Relaxed structures from a DFT study of these cases:
- an O vacancy with added 2 H near the interface of amorphous HfO2 on amorphous InGaZn4O7
- an O vacancy near the interface of amorphous HfO2 on amorphous InGaZn4O7

They can include metastable forms and reference structures, such as a clean host or a free molecule. Learned potentials proposed many of the starting structures, and made any amorphous part.

A periodic cell (Ga11H2Hf40In11O156Zn44, charge +4), relaxed in r2SCAN:
264
Lattice="11 0 0 0 11 0 0 0 26.5684" pbc="T T T"
O 4.407 8.591 0.2
O 10.976 7.094 0.532
O 2.983 6.456 0.652
O 9.744 9.474 0.844
In 1.479 2.481 0.871
O 6.788 8.963 0.945
Zn 0.197 10.756 1.049
Zn 7.339 7.095 1.105
O 6.177 5.539 1.292
Zn 5.885 1.794 1.48
O 1.297 4.45 1.504
Zn 2.857 8.339 1.463
O 5.159 10.977 1.537
O 1.873 9.938 1.553
In 8.019 10.508 1.565
O 10.864 1.543 2.019
Zn 4.432 5.984 1.977
Zn 3.325 0.04 2.224
O 7.808 1.443 2.247
Zn 10.196 7.907 2.161
O 2.617 1.84 2.52
Zn 5.539 9.149 2.519
O 5.384 3.256 2.605
O 8.907 4.133 2.619
Ga 9.302 2.369 2.719
Zn 6.933 4.36 2.663
O 8.442 7.241 2.762
O 4.258 7.791 2.904
Zn 1.455 5.154 3.258
O 3.436 5.416 3.613
O 7.035 9.973 3.601
Zn 0.964 1.839 3.744
O 0.108 6.525 3.652
In 3.719 3.207 3.765
O 10.208 9.183 3.938
In 9.079 5.681 4.085
O 3.985 10.572 4.085
Zn 8.182 8.622 4.328
Zn 5.786 0.197 4.476
O 9.918 1.912 4.481
O 1.704 3.511 4.493
O 7.124 4.878 4.592
Ga 3.56 7.075 4.556
O 2.152 8.393 4.575
Zn 10.057 10.976 4.653
Ga 0.375 7.968 4.784
O 5.038 2.043 5.049
O 1.207 0.303 5.142
Ga 2.683 10.06 5.203
Zn 6.362 3.369 5.425
O 8.255 7.214 5.645
O 4.917 7.304 5.848
O 10.032 4.96 5.881
Zn 1.041 4.645 5.981
Zn 6.564 6.168 6.008
Zn 9.504 3.064 6.072
O 8.872 10.589 6.139
O 2.29 6.13 6.197
O 5.956 10.857 6.533
O 0.047 7.974 6.608
Ga 1.116 1.312 6.708
Zn 4.606 1.358 6.78
O 7.708 2.485 6.797
O 5.36 4.523 6.806
Zn 5.234 8.983 6.856
O 3.196 9.504 6.943
Ga 7.635 0.587 7.02
O 0.346 2.935 6.985
Zn 3.965 5.756 7.136
Zn 10.063 9.588 7.248
In 9.415 6.554 7.301
O 2.809 1.145 7.442
Zn 1.933 7.697 7.525
O 0.215 0.134 7.857
O 7.568 5.612 8.008
In 6.536 3.747 8.396
O 5.149 2.123 8.541
O 6.146 8.385 8.509
Ga 2.578 10.462 8.527
O 9.185 8.454 8.638
O 3.462 6.895 8.67
Zn 0.362 3.8 8.781
O 10.588 5.594 8.787
O 7.731 0.352 8.866
O 1.554 8.975 9.057
Zn 3.236 2.431 9.171
O 2.235 4.041 9.214
Zn 5.691 0.601 9.528
Ga 0.234 0.87 9.552
In 6.683 6.558 9.643
Zn 4.401 8.332 9.674
O 4.155 10.296 9.701
O 10.342 2.418 9.828
O 2.064 0.854 9.882
In 7.494 9.433 9.86
O 5.253 5.029 10.03
In 10.701 8.761 10.048
In 3.153 5.567 10.283
Zn 8.077 1.507 10.534
O 7.273 3.273 10.461
Ga 10.215 5.892 10.53
O 10.777 10.683 10.846
O 8.382 6.204 10.933
O 6.109 8.128 11.047
O 6.655 0.106 11.148
O 3.947 2.304 11.156
O 0.374 7.173 11.197
Zn 5.483 3.531 11.343
O 3.64 7.407 11.441
O 8.858 8.974 11.396
In 3.454 0.265 11.5
H 1.086 10.352 11.605
Zn 8.325 4.388 11.707
Zn 10.611 2.605 11.763
O 10.405 4.544 11.768
Zn 1.951 8.024 12.106
Zn 2.454 2.936 12.223
O 2.34 4.889 12.173
O 1.843 10.04 12.213
O 8.997 1.54 12.338
Zn 9.433 10.605 12.282
Zn 8.262 7.534 12.564
Ga 5.11 7.704 12.553
O 0.947 1.894 12.928
Zn 0.603 5.551 13.102
Zn 6.419 10.979 13.061
O 5.131 4.059 13.189
O 4.437 0.41 13.357
O 6.534 6.865 13.427
O 8.227 4.199 13.621
Zn 3.439 4.918 13.788
O 1.557 7.238 13.795
O 10.255 9.906 13.9
Zn 1.062 10.789 13.949
O 6.703 1.749 13.984
Ga 8.415 2.373 13.965
O 9.476 6.804 13.958
O 7.259 9.506 14.028
Zn 6.474 4.993 14.145
O 4.463 8.245 14.225
O 2.906 2.924 14.258
Zn 10.879 8.068 14.427
Hf 4.849 2.324 14.627
O 10.975 4.457 14.675
Hf 0.931 2.647 14.948
Zn 4.155 10.365 14.984
O 2.329 9.719 15.135
O 9.743 1.899 15.169
Hf 9.263 5.332 15.354
Hf 6.424 7.831 15.363
Hf 8.744 10.069 15.376
O 3.057 5.667 15.473
O 1.059 0.811 15.624
Hf 2.713 7.681 15.586
O 7.098 5.902 15.789
O 5.082 3.877 15.947
O 4.735 1.098 16.165
O 8.232 3.749 16.201
O 0.764 7.673 16.207
O 8.246 8.322 16.16
O 5.69 9.72 16.225
O 7.76 0.502 16.385
O 10.338 9.757 16.547
O 1.763 3.243 16.734
O 4.921 7.316 16.76
H 5.112 9.299 16.877
Hf 1.339 10.33 17.025
Hf 8.945 2.059 17.149
Hf 3.306 4.482 17.117
O 9.76 5.988 17.205
Hf 6.639 4.464 17.39
O 2.778 8.829 17.433
Hf 6.024 0.409 17.642
Hf 10.277 7.915 17.593
O 2.097 0.746 18.135
O 10.268 3.458 18.066
O 10.322 0.912 18.178
O 7.214 2.604 18.158
O 2.891 6.116 18.243
O 4.871 4.211 18.449
Hf 0.953 2.284 18.541
Hf 4.11 7.791 18.527
O 7.588 5.579 18.718
O 0.311 9.426 18.733
O 4.976 9.885 18.707
O 8.772 8.583 18.847
O 7.613 0.232 18.959
O 5.165 1.507 19.202
O 2.342 3.764 19.18
Hf 9.487 5.033 19.201
O 0.371 6.919 19.308
Hf 9.447 10.518 19.555
O 5.675 7.402 19.822
Hf 4.22 3.21 20.132
Hf 1.819 5.589 20.112
Hf 7.261 1.899 20.35
O 8.674 3.519 20.299
Hf 7.695 7.737 20.326
O 2.91 7.541 20.406
Hf 1.118 8.732 20.43
Hf 4.403 10.9 20.393
O 0.682 1.97 20.525
O 2.467 10.249 20.457
O 10.961 4.655 20.685
O 9.057 1.048 20.823
O 8.982 6.363 20.881
O 3.397 1.587 21.124
O 5.956 3.39 21.075
O 10.97 10.332 21.081
O 3.591 4.972 21.152
O 8.498 9.437 21.2
O 6.172 0.461 21.374
Hf 10.053 2.679 21.581
Hf 4.763 7.363 21.699
Hf 1.649 0.642 21.825
O 4.698 9.435 21.806
O 10.965 7.974 22.073
O 1.444 5.979 22.241
O 6.727 8.042 22.188
Hf 10.218 5.889 22.476
O 7.89 2.493 22.603
O 5.804 5.866 22.61
Hf 9.862 9.849 22.824
Hf 6.445 10.095 22.828
O 10.9 1.151 22.922
O 1.779 9.672 22.944
O 1.801 3.317 22.995
Hf 6.596 4.046 22.96
O 10.328 3.935 23.167
Hf 3.031 4.731 23.157
O 3.565 7.227 23.316
O 8.301 5.484 23.417
Hf 1.528 7.693 23.513
O 8.246 10.865 23.493
O 4.667 3.48 23.617
O 2.387 1.003 23.758
O 8.832 8.269 23.792
Hf 7.127 7.069 24.106
O 5.72 0.551 24.195
Hf 0.604 2.458 24.48
O 10.939 6.681 24.453
O 5.938 8.827 24.534
Hf 7.799 1.478 24.663
O 10.861 9.596 24.656
Hf 4.078 1.902 24.87
O 7.238 3.549 24.935
Zn 9.191 4.113 24.899
O 2.451 5.708 24.855
Hf 1.886 10.428 24.971
O 9.588 2.053 25.059
O 5.606 6.071 25.221
O 2.211 8.421 25.286
Hf 3.95 7.173 25.481
O 2.44 2.896 25.625
Hf 9.862 8.085 25.643
O 0.02 4.072 25.73
O 3.682 0.027 25.76
O 8.192 6.998 25.908
O 0.85 0.85 26.032
Hf 5.548 10.161 26.123
Zn 5.949 4.381 26.249
O 7.319 0.315 26.264
O 5.195 2.565 26.361
Hf 1.122 5.607 26.438

A periodic cell (Ga11H2Hf40In11O156Zn44, charge +4), relaxed in r2SCAN:
264
Lattice="11 0 0 0 11 0 0 0 26.5684" pbc="T T T"
O 4.412 8.589 0.196
O 10.972 7.104 0.542
O 2.985 6.452 0.653
In 1.46 2.51 0.857
O 9.737 9.484 0.852
O 6.78 8.97 0.958
Zn 7.339 7.108 1.123
Zn 0.177 10.776 1.052
O 6.181 5.548 1.292
O 1.889 9.957 1.444
Zn 5.886 1.811 1.485
O 1.283 4.47 1.504
Zn 2.865 8.344 1.469
O 5.171 10.991 1.528
In 8.012 10.514 1.584
O 10.848 1.561 2.014
Zn 4.434 5.98 1.985
Zn 3.321 0.061 2.168
Zn 10.182 7.915 2.173
O 7.8 1.457 2.25
O 2.617 1.859 2.487
Zn 5.532 9.159 2.54
O 5.372 3.28 2.594
O 8.9 4.143 2.643
Ga 9.29 2.378 2.742
Zn 6.928 4.373 2.675
O 8.432 7.262 2.782
O 4.255 7.789 2.903
Zn 1.445 5.167 3.257
O 3.425 5.42 3.614
O 7.036 9.989 3.598
Zn 0.963 1.851 3.706
O 0.098 6.532 3.655
In 3.711 3.216 3.758
O 10.214 9.202 3.935
O 3.987 10.569 4.021
In 9.062 5.703 4.104
Zn 5.772 0.223 4.446
Zn 8.187 8.665 4.377
O 9.916 1.916 4.499
O 1.696 3.513 4.488
O 2.147 8.401 4.54
O 7.106 4.896 4.601
Ga 3.552 7.076 4.563
Zn 10.064 10.982 4.693
Ga 0.372 7.981 4.78
O 5.029 2.062 5.042
O 1.24 0.333 5.075
Ga 2.693 10.069 5.156
Zn 6.354 3.385 5.442
O 8.245 7.231 5.666
O 10.02 4.98 5.891
O 4.91 7.312 5.854
Zn 1.032 4.68 5.963
Zn 6.563 6.177 6.032
Zn 9.503 3.084 6.086
O 8.833 10.526 6.127
O 2.298 6.149 6.196
O 5.929 10.853 6.477
Ga 1.152 1.383 6.615
O 0.045 7.982 6.597
Zn 4.632 1.369 6.786
O 7.706 2.474 6.782
O 5.36 4.535 6.834
Zn 5.233 8.993 6.864
O 3.182 9.529 6.903
Ga 7.605 0.565 6.987
O 0.373 2.985 6.977
Zn 3.972 5.787 7.151
In 9.413 6.586 7.324
Zn 10.065 9.588 7.283
O 2.816 1.189 7.409
Zn 1.907 7.707 7.532
O 0.191 0.2 7.695
O 7.57 5.613 8.026
In 6.547 3.736 8.414
Ga 2.522 10.503 8.446
O 6.16 8.414 8.521
O 5.139 2.128 8.553
O 3.465 6.944 8.679
O 9.245 8.445 8.696
O 7.616 0.346 8.821
Zn 0.403 3.883 8.765
O 10.624 5.659 8.785
O 1.495 9.042 8.999
Zn 3.224 2.443 9.14
O 2.262 4.069 9.261
Ga 0.083 0.961 9.37
Zn 5.644 0.606 9.594
In 6.678 6.574 9.651
Zn 4.428 8.392 9.68
O 4.064 10.339 9.679
O 1.886 0.893 9.781
O 10.299 2.551 9.764
In 7.603 9.443 9.866
O 5.27 5.016 10.068
In 10.767 8.878 10.162
In 3.188 5.615 10.296
O 10.102 10.855 10.396
Zn 8.203 1.448 10.453
O 7.279 3.199 10.466
Ga 10.223 5.948 10.526
O 8.376 6.174 10.93
O 6.693 0.085 11.143
O 3.921 2.186 11.134
O 6.141 8.16 11.05
O 0.401 7.197 11.212
Zn 5.476 3.445 11.325
In 3.097 0.209 11.393
O 3.668 7.436 11.46
O 8.897 8.932 11.489
Zn 10.627 2.633 11.699
Zn 8.351 4.341 11.667
O 10.426 4.578 11.754
Zn 2.49 2.985 12.168
O 2.391 4.916 12.186
Zn 1.982 8.062 12.162
O 1.676 9.968 12.185
Zn 9.587 10.611 12.272
O 9.036 1.535 12.358
Zn 8.289 7.473 12.567
Ga 5.144 7.745 12.555
O 0.981 1.976 12.864
Zn 6.693 10.945 12.994
Zn 0.624 5.54 13.086
O 5.161 4.018 13.191
O 6.545 6.858 13.428
O 4.049 0.489 13.456
O 8.241 4.161 13.607
H 3.2 0.841 13.784
Zn 3.466 4.903 13.798
O 1.582 7.205 13.832
O 6.69 1.672 13.938
O 10.228 9.853 13.924
Zn 1.095 10.596 13.921
Ga 8.427 2.342 13.958
O 9.477 6.745 13.972
Zn 6.517 4.998 14.094
O 7.245 9.489 14.075
O 4.533 8.293 14.247
O 2.953 2.882 14.269
Zn 10.873 8.007 14.421
Hf 4.907 2.37 14.68
O 0.004 4.432 14.672
Hf 0.94 2.602 14.908
Zn 4.266 10.251 15.092
O 9.763 1.902 15.182
O 2.399 9.657 15.204
Hf 9.292 5.276 15.357
Hf 6.44 7.794 15.379
Hf 8.75 10.046 15.405
O 1.104 0.735 15.513
O 3.095 5.63 15.489
Hf 2.689 7.634 15.648
O 7.081 5.87 15.793
O 5.092 3.848 16.002
O 4.784 1.024 16.132
O 8.214 3.725 16.202
O 0.746 7.63 16.219
O 8.297 8.271 16.157
O 5.822 9.672 16.32
O 7.78 0.515 16.389
O 10.352 9.746 16.55
O 1.758 3.204 16.716
O 4.899 7.328 16.77
H 5.312 9.232 17.018
Hf 1.341 10.322 17.024
Hf 3.295 4.454 17.144
Hf 8.957 2.057 17.163
O 9.758 5.96 17.206
Hf 6.655 4.471 17.427
O 2.717 8.799 17.518
Hf 10.243 7.901 17.584
Hf 6.051 0.411 17.668
O 2.108 0.744 18.105
O 10.272 3.454 18.085
O 10.349 0.898 18.159
O 7.229 2.609 18.187
O 2.876 6.106 18.235
Hf 0.957 2.274 18.541
O 4.877 4.222 18.472
Hf 4.092 7.782 18.551
O 7.604 5.599 18.743
O 0.28 9.411 18.741
O 4.976 9.877 18.716
O 8.747 8.577 18.839
O 7.632 0.232 18.967
O 5.161 1.505 19.201
O 2.352 3.755 19.169
Hf 9.513 5.043 19.22
O 0.35 6.888 19.31
Hf 9.46 10.504 19.568
O 5.673 7.397 19.831
Hf 4.228 3.203 20.15
Hf 1.815 5.577 20.124
O 8.687 3.533 20.321
Hf 7.701 7.723 20.333
Hf 7.281 1.905 20.374
O 2.905 7.521 20.419
Hf 1.119 8.725 20.419
Hf 4.405 10.894 20.399
O 0.704 1.955 20.522
O 2.471 10.239 20.461
O 10.982 4.634 20.691
O 9.084 1.057 20.815
O 8.997 6.362 20.905
O 3.409 1.577 21.14
O 5.964 3.389 21.083
O 10.989 10.327 21.092
O 3.586 4.954 21.163
O 8.537 9.42 21.191
O 6.183 0.453 21.368
Hf 10.086 2.686 21.577
Hf 4.775 7.361 21.711
Hf 1.658 0.629 21.847
O 4.694 9.434 21.816
O 10.991 7.973 22.075
O 6.737 8.056 22.191
O 1.446 5.965 22.255
Hf 10.217 5.898 22.512
O 7.882 2.482 22.604
O 5.831 5.87 22.6
Hf 9.875 9.839 22.83
Hf 6.433 10.102 22.842
O 10.903 1.151 22.92
O 1.794 3.292 22.973
Hf 6.601 4.044 22.975
O 1.791 9.677 22.974
O 10.332 3.937 23.172
Hf 3.015 4.71 23.165
O 3.579 7.225 23.324
O 8.308 5.476 23.447
Hf 1.549 7.693 23.516
O 8.248 10.848 23.489
O 4.669 3.48 23.616
O 2.379 0.997 23.785
O 8.862 8.243 23.78
Hf 7.138 7.074 24.112
O 5.725 0.554 24.197
Hf 0.609 2.448 24.48
O 10.952 6.683 24.467
O 5.953 8.829 24.539
Hf 7.808 1.468 24.663
O 10.857 9.611 24.675
Hf 4.081 1.904 24.878
O 7.242 3.535 24.942
Zn 9.197 4.101 24.911
O 2.454 5.704 24.854
Hf 1.893 10.421 25.015
O 9.595 2.049 25.057
O 5.615 6.064 25.214
O 2.209 8.405 25.297
Hf 3.957 7.162 25.489
O 2.446 2.911 25.613
O 0.029 4.068 25.736
Hf 9.867 8.096 25.657
O 3.696 0.033 25.768
O 8.188 7.027 25.918
O 0.849 0.869 26.037
Hf 5.559 10.159 26.135
O 7.335 0.308 26.262
Zn 5.957 4.384 26.258
O 5.196 2.572 26.363
Hf 1.12 5.623 26.435

A periodic cell (Ga11H2Hf40In11O156Zn44, charge +4), relaxed in r2SCAN:
264
Lattice="11 0 0 0 11 0 0 0 26.5684" pbc="T T T"
O 4.46 8.61 0.117
O 3.011 6.469 0.628
O 10.991 7.135 0.553
In 1.469 2.563 0.849
O 6.813 8.996 0.922
O 9.746 9.511 0.879
Zn 0.156 10.83 1.034
Zn 7.342 7.127 1.107
O 1.927 10.016 1.232
O 6.182 5.569 1.292
Zn 2.891 8.388 1.365
O 5.183 0.004 1.506
Zn 5.877 1.831 1.483
O 1.313 4.519 1.503
In 8.014 10.547 1.586
O 10.839 1.599 2.008
Zn 4.421 5.972 1.967
Zn 3.325 0.089 2.115
Zn 10.171 7.927 2.182
O 7.778 1.482 2.271
O 2.6 1.871 2.482
Zn 5.546 9.19 2.474
O 5.33 3.308 2.583
O 8.877 4.159 2.642
Ga 9.277 2.397 2.743
Zn 6.904 4.378 2.675
O 8.416 7.276 2.782
O 4.259 7.83 2.829
Zn 1.431 5.193 3.272
O 3.414 5.467 3.628
O 7.02 9.999 3.59
Zn 0.947 1.864 3.705
O 0.069 6.533 3.668
In 3.683 3.231 3.763
O 10.21 9.2 3.945
O 3.937 10.575 3.987
In 9.026 5.712 4.103
Zn 5.727 0.21 4.431
Zn 8.164 8.671 4.373
O 9.895 1.915 4.495
O 1.674 3.532 4.485
Ga 3.597 7.154 4.48
O 2.138 8.392 4.54
O 7.066 4.896 4.603
Zn 10.038 10.982 4.688
Ga 0.36 7.969 4.798
O 4.989 2.058 5.039
O 1.211 0.335 5.071
Ga 2.667 10.075 5.153
Zn 6.311 3.383 5.438
O 8.194 7.234 5.665
O 4.868 7.317 5.845
O 9.958 4.963 5.884
Zn 0.966 4.657 5.985
Zn 6.519 6.168 6.04
Zn 9.449 3.069 6.08
O 8.797 10.527 6.117
O 2.181 6.111 6.312
O 5.884 10.842 6.462
Ga 1.109 1.363 6.622
O 10.989 7.977 6.601
Zn 4.591 1.359 6.785
O 7.655 2.462 6.779
O 5.307 4.533 6.835
Zn 5.186 8.989 6.886
O 3.16 9.542 6.896
Ga 7.556 0.551 6.977
O 0.316 2.958 6.978
Zn 3.902 5.778 7.127
In 9.36 6.574 7.313
Zn 10.009 9.575 7.279
O 2.775 1.189 7.414
Zn 1.828 7.642 7.589
O 0.162 0.166 7.701
O 7.512 5.604 8.023
In 6.5 3.719 8.408
Ga 2.489 10.482 8.442
O 6.126 8.399 8.535
O 5.097 2.108 8.562
O 10.572 5.625 8.75
O 3.455 6.92 8.717
O 9.206 8.434 8.703
O 7.565 0.319 8.808
Zn 0.356 3.852 8.766
O 1.465 9.016 9.006
Zn 3.181 2.42 9.145
O 2.199 4.029 9.317
Ga 0.042 0.925 9.377
Zn 5.628 0.583 9.603
In 6.617 6.56 9.654
Zn 4.392 8.377 9.714
O 4.038 10.322 9.667
O 1.846 0.866 9.784
O 10.251 2.514 9.762
In 7.568 9.423 9.873
O 5.232 4.994 10.114
In 10.725 8.886 10.17
In 3.148 5.579 10.317
Zn 8.184 1.423 10.44
O 7.236 3.163 10.448
O 10.015 10.849 10.401
Ga 10.167 5.929 10.483
O 8.328 6.146 10.906
O 3.877 2.169 11.147
O 0.368 7.161 11.147
O 6.067 8.155 11.079
O 6.708 0.081 11.164
Zn 5.438 3.403 11.324
In 3.081 0.187 11.389
O 3.623 7.391 11.515
O 8.861 8.885 11.502
Zn 8.316 4.305 11.63
Zn 10.605 2.598 11.692
O 10.387 4.542 11.696
Zn 1.912 8.064 12.068
O 1.586 9.957 12.093
Zn 2.433 2.928 12.187
O 2.368 4.869 12.227
Zn 9.412 10.592 12.281
O 9.001 1.539 12.374
Zn 8.241 7.414 12.567
Ga 5.112 7.647 12.603
O 0.923 1.903 12.893
Zn 0.539 5.512 13.034
Zn 6.324 10.72 12.976
O 4.334 0.181 13.221
O 5.173 3.859 13.243
O 6.539 6.802 13.424
O 8.214 4.123 13.569
O 1.442 7.216 13.747
H 3.792 10.548 13.74
Zn 3.461 4.828 13.821
Zn 1.05 10.748 13.787
O 9.517 6.679 13.895
O 10.166 9.918 13.948
Ga 8.5 2.357 13.97
Zn 6.498 4.949 14.09
O 7.192 9.459 14.105
O 6.747 1.562 14.211
O 2.905 2.82 14.262
O 4.491 8.037 14.365
Zn 10.748 8.068 14.353
O 0 4.391 14.618
Hf 4.767 2.317 14.769
O 2.466 9.754 14.945
Hf 0.896 2.585 14.952
H 6.988 1.097 15.114
O 9.741 1.926 15.259
Hf 9.287 5.249 15.343
Hf 2.606 7.647 15.365
Hf 8.704 10.063 15.415
O 1.007 0.699 15.513
O 3.049 5.664 15.472
Hf 6.441 7.778 15.485
O 7.217 5.856 15.701
Zn 4.156 10.076 15.864
O 5.04 3.803 16.012
O 8.4 8.228 16.121
O 4.78 0.919 16.199
O 8.185 3.741 16.248
O 0.725 7.986 16.164
O 7.648 0.597 16.307
O 5.882 9.451 16.542
O 1.805 3.201 16.697
O 10.209 9.902 16.683
Hf 1.289 10.242 16.89
O 5.311 6.816 17.027
O 9.87 5.981 17.113
Hf 3.313 4.531 17.18
O 3.026 8.818 17.161
Hf 8.867 2.103 17.309
Hf 6.671 4.713 17.463
Hf 10.199 7.935 17.568
Hf 6.029 0.186 17.729
O 2.073 0.643 18.016
O 10.307 3.473 18.107
O 10.353 0.965 18.22
O 2.892 6.195 18.244
O 7.335 2.926 18.381
Hf 4.289 7.782 18.428
Hf 1.003 2.236 18.497
O 4.905 4.29 18.477
O 7.74 5.817 18.74
O 0.408 9.355 18.699
O 7.74 0.429 18.826
O 8.787 8.674 18.863
O 4.954 9.844 18.879
O 2.391 3.787 19.114
O 5.195 1.496 19.176
Hf 9.626 5.101 19.22
O 0.282 6.81 19.25
Hf 9.514 10.576 19.569
O 5.722 7.4 19.848
Hf 4.266 3.224 20.117
Hf 1.861 5.62 20.098
Hf 7.745 7.725 20.322
Hf 7.329 2.034 20.392
O 8.749 3.672 20.438
O 2.943 7.579 20.385
Hf 1.188 8.784 20.434
O 0.786 1.977 20.495
O 2.503 10.302 20.526
Hf 4.455 10.947 20.495
O 0.067 4.645 20.697
O 9.13 1.153 20.784
O 9.064 6.417 20.932
O 5.971 3.456 21.085
O 0.006 10.367 21.062
O 3.46 1.638 21.183
O 3.584 4.948 21.15
O 8.499 9.522 21.218
O 6.284 0.481 21.33
Hf 10.188 2.75 21.553
Hf 4.801 7.422 21.706
Hf 1.699 0.693 21.885
O 4.766 9.481 21.878
O 0.035 8.011 22.063
O 6.792 8.052 22.165
O 1.483 6.001 22.252
Hf 10.247 5.931 22.528
O 7.846 2.507 22.619
O 5.828 5.912 22.6
Hf 9.96 9.877 22.849
Hf 6.615 10.104 22.768
O 10.925 1.178 22.911
O 1.791 3.264 22.929
Hf 6.614 4.093 22.988
O 1.761 9.721 23.008
Hf 3.004 4.695 23.138
O 10.364 3.972 23.181
O 3.61 7.296 23.33
O 8.335 5.505 23.445
Hf 1.582 7.723 23.516
O 8.354 10.902 23.521
O 4.682 3.514 23.615
O 2.394 1.01 23.828
O 8.914 8.275 23.768
Hf 7.179 7.107 24.108
O 5.798 0.584 24.167
Hf 0.619 2.464 24.49
O 10.982 6.717 24.474
O 6.085 8.887 24.499
Hf 7.817 1.513 24.652
O 10.868 9.67 24.726
O 2.473 5.716 24.824
Hf 4.116 1.924 24.863
Zn 9.222 4.133 24.915
O 7.266 3.585 24.954
O 9.616 2.096 25.057
Hf 1.923 10.439 25.095
O 5.66 6.096 25.208
O 2.209 8.404 25.315
Hf 3.982 7.155 25.459
O 2.476 2.944 25.598
O 3.758 0.059 25.748
O 0.06 4.097 25.746
Hf 9.893 8.132 25.667
O 8.221 7.051 25.916
O 0.859 0.925 26.047
Hf 5.622 10.19 26.068
O 7.364 0.357 26.269
Zn 5.982 4.407 26.258
O 5.218 2.596 26.357
Hf 1.142 5.663 26.42
